We ran r2SCAN meta-GGA on Al5Ag5Ca2 in Pmmm and found that its bare conduction-electron plasma energy E_p is 4.85 eV, its lowest unscreened intraband plasma energy over electric-field directions is 4.47 eV, its lowest plasmon frequency is 11.63 eV, its localised surface plasmon Q factor (−ε_1/ε_2) for 633 nm light is 0.06, its solar absorptivity of the opaque material is 36 % and its visible light transmittance of a 10 nm film is 24 %.